[MACE-MPA-0 (machine-learned potential)] NiCoSi4 (R-3m): volume = 13.1 Å³ per atom
[DFT (PBEsol)] VTl3SeS3 (R3m): density = 6.637 g/cm³, mean distance to the nearest neighbour = 2.487 Å, lattice constant a = 10.44 Å, lattice constant c = 6.675 Å, mean distance from Se to its nearest neighbour = 2.292 Å, mean distance from S to its nearest neighbour = 2.142 Å
[PBE+D3] AlIn2Sb3 (I-4m2) (remark: doubtful: it includes the strain energy of another functional's geometry): formation energy = -0.11 eV per atom
[r²SCAN+rVV10] MoNbSe4 (P-6m2), neutral native Nb interstitial, 24-atom cell, from the pure elements (remark: doubtful: it includes the strain energy of another functional's geometry): formation energy = 0.73 eV